Calculated properties

r2SCAN meta-GGA run on tetragonal Pt-Ga-Sn compound Pt5GaSn [P4/mmm] finished: product of resistivity and electron mean free path along the least favourable axis = 22.6 ×10⁻¹⁶ Ω m²
r2SCAN meta-GGA run on orthorhombic Ti-Ru-Pt compound TiRuPt [Amm2] finished: occupation n_3d per Ti atom = 2.8, Ti 3d-band center vs. E_F (occupied states) = -2.30 eV, occupation n_4d per Ru atom = 7.4, Ru 4d-band center vs. E_F (occupied states) = -2.34 eV, occupation n_5d per Pt atom = 8.8, Pt 5d-band center vs. E_F (occupied states) = -4.03 eV
r2SCAN meta-GGA run on TaFeRuAl [F-43m] finished: formation energy from the elements = -0.53 eV/atom
r2SCAN+rVV10 run on monoclinic cerium neodymium bromide (CeNdBr5) [P21/m] finished: net moment μ_net not counting the neodymium 4f electrons = 2 μB per formula unit, magnetization μ_0M (Nd-4f moments not included) = 0.11 T
r2SCAN meta-GGA run on orthorhombic Sc-Zr-In compound ScZr4In [Cmmm] finished: magnetic moment on the scandium atom = 0.22 Bohr magnetons
r2SCAN meta-GGA run on hexagonal Ti-Pd-In-Ga compound Ti2Pd2InGa [P-6m2] finished: occupation n_3d per Ti atom = 2.8, Ti 3d-band center vs. E_F (occupied states) = -1.76 eV, occupation n_4d per Pd atom = 9.2, Pd 4d-band center vs. E_F (occupied states) = -3.76 eV, occupation n_5s per In atom = 1.2, In 5s-band center vs. E_F (occupied states) = -6.44 eV
r2SCAN meta-GGA run on trigonal Mg-Al compound Mg7Al13 [P-3m1] finished: lightness (L*) = 94, CIELAB a* = 0.00, CIE b* = 0.00, chroma (C*_ab) = 0.00
r2SCAN+rVV10 run on triclinic C24H24O2S6 [P-1] finished: hole effective mass along the a axis = 0.45 m_0, hole band mass in a direction inclined at 13° to [001] = 20 m_0, hole effective mass at 7° from the normal to the ac plane = 49 m_0
r2SCAN shifted to the HSE06 gap run on monoclinic copper technetium fluoride (CuTcF7) [C2/c] finished: long-wavelength limit of the optical refractive index n_∞ = 1.68, high-frequency dielectric constant ε_∞ = 2.82, refractive index at a wavelength of 589 nm = 1.76, static electronic birefringence = 0.101, Δn(589 nm) = 0.146, direct absorption onset at α = 1 μm⁻¹ = 2.52 eV
r2SCAN meta-GGA run on tetragonal Y-Ta-Al compound YTa2Al4 [I4/mmm] finished: yttrium 4d density of states at the Fermi energy per eV per yttrium atom = 0.47, tantalum 5d density of states at the Fermi energy per eV per tantalum atom = 0.75, aluminum 3p density of states at the Fermi energy per eV per aluminum atom = 0.13
r2SCAN meta-GGA run on monoclinic V-Co-Pt compound V2CoPt8 [C2/m] finished: absolute local spin moment on V including SOC = 1.07 Bohr magnetons, absolute local spin moment on Co including SOC = 2.20 Bohr magnetons, total m_s (with SOC) = 0.44 μB per formula unit
r2SCAN meta-GGA run on tetragonal Ba-Rh-In compound BaRhIn5 [P4/mmm] finished: interband part of Im ε(ω) at a photon energy of 3 eV = 11, interband part of Im ε(ω) at a photon energy of 5 eV = 4.9
r2SCAN+rVV10 run on cubic Br1 K3 O1 [Pm-3m] finished: bulk modulus B = 24 GPa
r2SCAN+rVV10 shifted to the HSE06 gap run on triclinic C14H15Br2NO [P-1] finished: refractive index n at 25° from [010] (λ = 589 nm) = 1.63, index of refraction at 589 nm along a principal axis tilted 44° from a = 1.86, 589 nm refractive index for polarization 23° off the c-axis = 1.89
r2SCAN meta-GGA run on monoclinic Ta-Nb-Sn compound TaNb4Sn [C2/m] finished: mean Bader effective charge Q_B of Ta = 0.05 e, mean Bader effective charge Q_B of Nb = 0.19 e, mean Bader effective charge Q_B of Sn = -0.80 e
r2SCAN meta-GGA run on hexagonal Zr-Nb-Ru compound Zr2Nb3Ru [P63/mmc] finished: occupation n_4d per Zr atom = 2.9, Zr 4d-band center vs. E_F (occupied states) = -1.39 eV, occupation n_4d per Nb atom = 4.3, Nb 4d-band center vs. E_F (occupied states) = -1.84 eV, occupation n_4d per Ru atom = 7.2, Ru 4d-band center vs. E_F (occupied states) = -2.73 eV
r2SCAN+rVV10 run on rhombohedral cesium rubidium potassium iodide (CsRb3K4I8) [R-3m] finished: electric field gradient (EFG) V_zz at cesium nuclei = -1.34 ×10²¹ V/m², quadrupole asymmetry parameter for cesium = 0.00, size of the Cs NMR quadrupolar coupling C_Q = 0.111 MHz, highest NQR transition frequency for Cs = 0.024 MHz, electric field gradient (EFG) V_zz at rubidium nuclei = -0.85 ×10²¹ V/m², quadrupole asymmetry parameter for rubidium = 0.55
r2SCAN meta-GGA run on orthorhombic Ca-Mg-Ag compound Ca2Mg5Ag4 [Fmmm] finished: occupation n_4d per Ag atom = 9.9, Ag 4d-band center vs. E_F (occupied states) = -5.14 eV
r2SCAN meta-GGA run on Ba2Ag12Sb7 [P-3], 121Sb Mössbauer spectrum finished: ⟨δ⟩ relative to InSb = -0.19 mm/s
r2SCAN meta-GGA run on orthorhombic Mg-Ag-Sn compound Mg8Ag2Sn [Imm2] finished: bare plasma frequency ω_pl = 4.84 eV, √⟨v_F²⟩ = 7.66 ×10⁵ m/s, figure of merit ρ_0λ = 17.3 ×10⁻¹⁶ Ω m², lowest Drude plasma frequency = 4.32 eV, largest principal plasma frequency = 5.26 eV, best-axis ρλ = 15.0 ×10⁻¹⁶ Ω m²
r2SCAN+U run on TiTaO4 [Cmmm] finished: atomic volume = 11.5 Å³ per atom
r2SCAN meta-GGA run on orthorhombic Sr-Ca-Pd-Ga compound SrCaPd2Ga4 [Amm2] finished: ε_1 at 633 nm = -6.1, Im(ε) at 633 nm = 12
r2SCAN+U run on triclinic nickel titanium oxide (NiTiO3) [P1] finished: elastic constant C45 = -5.5 GPa, elastic constant C46 = -1.0 GPa, elastic constant C56 = 1.5 GPa
r2SCAN shifted to the HSE06 gap run on Rb2Ga2Sb2O7 [P-3m1] finished: n_⊥c (λ = 589 nm) = 1.84, index of refraction along c at a wavelength of 589 nm = 1.77